The (10-1) surface of Na2Pt2CuAg (space group C2/m) was studied in r2SCAN meta-GGA (remark: on (10−1), with the saddle 0.19 eV below the gas), where its DFT-r2SCAN reaction barrier for H2O dissociation starting from the free molecule and clean surface equals 0.00 eV.
The (10-10) facet of HfBr3 (hafnium bromide) (space group P6_3/mcm) was studied in r2SCAN meta-GGA (remark: on (10−10), O next to Hf, H to Br), where its DFT-r2SCAN reaction barrier for H2O dissociation starting from the free molecule and clean surface equals 0.82 eV, its r2SCAN activation energy for dissociation of adsorbed H2O equals 0.93 eV, its ETS for H2O dissociation in r2SCAN equals 0.82 eV and its r2SCAN dissociative adsorption energy of H2O (adjacent fragments) equals -0.10 eV.
Within r2SCAN meta-GGA, the (11-20) facet of LaY2In3O9 (lanthanum yttrium indium oxide) (space group P6_3cm) (remark: on (11−20), with the saddle 0.71 eV below the gas) is found to have a DFT-r2SCAN reaction barrier for H2O dissociation starting from the free molecule and clean surface of 0.00 eV.
The (111) facet of MoNi20Zn2B6 (molybdenum nickel zinc boride) (space group Fm-3m) was studied in r2SCAN meta-GGA (remark: on (111), next to Ni), where its DFT-r2SCAN reaction barrier for H2O dissociation starting from the free molecule and clean surface equals 0.06 eV, its r2SCAN activation energy for dissociation of adsorbed H2O equals 0.80 eV, its ETS for H2O dissociation in r2SCAN equals 0.06 eV and its r2SCAN dissociative adsorption energy of H2O (adjacent fragments) equals -1.00 eV.
Within r2SCAN meta-GGA, the (001) facet of Ta-Nb-Au compound TaNb2Au (space group P4/nmm) (remark: on (001), next to Au) is found to have a DFT-r2SCAN reaction barrier for H2O dissociation starting from the free molecule and clean surface of 0.92 eV, a r2SCAN activation energy for dissociation of adsorbed H2O of 1.24 eV and an ETS for H2O dissociation in r2SCAN of 0.92 eV.
Within r2SCAN meta-GGA, the (010) surface of Ni3N (space group Cmmm) (remark: on (010), O next to Ni, H to N) is found to have a DFT-r2SCAN reaction barrier for H2O dissociation starting from the free molecule and clean surface of 0.57 eV, a r2SCAN activation energy for dissociation of adsorbed H2O of 0.89 eV, an ETS for H2O dissociation in r2SCAN of 0.57 eV and a r2SCAN dissociative adsorption energy of H2O (adjacent fragments) of 0.47 eV.
Within r2SCAN meta-GGA, the (010) surface of Ni4IrN (space group Cmmm) (remark: on (010), O next to Ni, H to N) is found to have a DFT-r2SCAN reaction barrier for H2O dissociation starting from the free molecule and clean surface of 0.59 eV, a r2SCAN activation energy for dissociation of adsorbed H2O of 0.87 eV, an ETS for H2O dissociation in r2SCAN of 0.59 eV and a r2SCAN dissociative adsorption energy of H2O (adjacent fragments) of 0.40 eV.
the ReB2-type RuB2(10-10) surface was studied in r2SCAN meta-GGA (remark: on (10−10), with the saddle 0.29 eV below the gas), where its DFT-r2SCAN reaction barrier for H2O dissociation starting from the free molecule and clean surface equals 0.00 eV.
Within r2SCAN meta-GGA, the (100) facet of Ir-Zn-Ga-Al compound Ir6ZnGa2Al3 (space group Immm) (remark: on (100), with the saddle 0.01 eV below the gas) is found to have a DFT-r2SCAN reaction barrier for H2O dissociation starting from the free molecule and clean surface of 0.00 eV.
Within r2SCAN meta-GGA, the (11-20) facet of Li-Ni-Sn compound LiNi2Sn2 (space group P-3m1) (remark: on (11−20), O next to Li, H to Ni) is found to have a DFT-r2SCAN reaction barrier for H2O dissociation starting from the free molecule and clean surface of 0.19 eV, a r2SCAN activation energy for dissociation of adsorbed H2O of 0.92 eV and an ETS for H2O dissociation in r2SCAN of 0.19 eV.
The (001) surface of Y4Sb3O (space group P4/nmm) was studied in r2SCAN meta-GGA (remark: on the first side of (001), O next to Y, H to Sb and Y), where its DFT-r2SCAN reaction barrier for H2O dissociation starting from the free molecule and clean surface equals 0.12 eV, its r2SCAN activation energy for dissociation of adsorbed H2O equals 0.99 eV, its ETS for H2O dissociation in r2SCAN equals 0.12 eV and its r2SCAN dissociative adsorption energy of H2O (adjacent fragments) equals -0.10 eV.
Within r2SCAN meta-GGA, the (100) facet of Sr4RhSn2O10 (strontium rhodium tin oxide) (space group P2_1/c) (remark: on (100), with the saddle 1.02 eV below the gas) is found to have a DFT-r2SCAN reaction barrier for H2O dissociation starting from the free molecule and clean surface of 0.00 eV.
The (001) facet of W-Pd compound W3Pd (space group P4/nmm) was studied in r2SCAN meta-GGA (remark: on (001), next to Pd), where its DFT-r2SCAN reaction barrier for H2O dissociation starting from the free molecule and clean surface equals 0.46 eV, its r2SCAN activation energy for dissociation of adsorbed H2O equals 1.01 eV and its ETS for H2O dissociation in r2SCAN equals 0.46 eV.
The (100) surface of TaW3Si8 (space group P4/mmm) was studied in r2SCAN meta-GGA (remark: on the TaWSi4 side of (100), with the saddle 0.30 eV below the gas), where its DFT-r2SCAN reaction barrier for H2O dissociation starting from the free molecule and clean surface equals 0.00 eV.
Within r2SCAN meta-GGA, the (001) facet of Ru-Pt compound Ru3Pt (space group Pmma) (remark: on (001), next to Pt) is found to have a DFT-r2SCAN reaction barrier for H2O dissociation starting from the free molecule and clean surface of 0.54 eV, a r2SCAN activation energy for dissociation of adsorbed H2O of 0.84 eV, an ETS for H2O dissociation in r2SCAN of 0.54 eV and a r2SCAN dissociative adsorption energy of H2O (adjacent fragments) of 0.36 eV.
Within r2SCAN meta-GGA, the (0001) facet of Hf11N12 (hafnium nitride) (space group R-3m) (remark: on (0001), with the saddle 0.15 eV below the gas) is found to have a DFT-r2SCAN reaction barrier for H2O dissociation starting from the free molecule and clean surface of 0.00 eV.